Q: What does rev-vdW-DF2 give for CrSiO3 in No. 51 (up-up-down magnetic order)?
A: The mean distance to the nearest neighbour is 1.712 Å.